Simulation summary

YThPt6 (space group P4/mmm) by r2SCAN → permittivity at 633 nm (ε1) 33, permittivity at 633 nm (ε2) 25
TiNb3Ga2 (space group Cmmm) by r2SCAN → permittivity at 633 nm (ε1) 0.60, permittivity at 633 nm (ε2) 22
ordered Hg0.25Cd0.75O (space group Pmn2_1) by r2SCAN → permittivity at 633 nm (ε1) 4.1, permittivity at 633 nm (ε2) 2.5
Ni2S (space group C2/c) by r2SCAN → permittivity at 633 nm (ε1) 0.41, permittivity at 633 nm (ε2) 21